DFT results

## Ga4Al2N5P (P3m1), +1.2% biaxial strain in the (0001) plane
DFT-PBE results
lattice constant a: 3.322 Å
lattice constant c: 16.16 Å
density: 4.665 g/cm³
mean distance to the nearest neighbour: 1.982 Å
shortest distance from P to its first shell of neighbours: 2.229 Å
longest distance from P to its first shell of neighbours: 2.392 Å

## Cu4CdZnSn2S8 (P-42m), +0.5% biaxial strain in the (001) plane
DFT-PBEsol results
lattice constant a: 5.479 Å
lattice constant c: 10.75 Å
density: 4.763 g/cm³
mean distance to the nearest neighbour: 2.321 Å
shortest distance from Sn to its first shell of neighbours: 2.448 Å
longest distance from Sn to its first shell of neighbours: 2.448 Å

## Li<sub>2</sub>Ni<sub>11</sub>CdBi<sub>7</sub> (Pm, No. 6)
DFT-PBE results
lattice constant a: 9.849 Å
lattice constant b: 4.087 Å
lattice constant c: 10.24 Å
β of the conventional cell: 116.0 °

## AgCu<sub>2</sub>Sb (F-43m, No. 216), at 6 GPa
DFT-r2SCAN results
lattice constant a: 6.315 Å
density: 9.408 g/cm³
mean distance to the nearest neighbour: 2.735 Å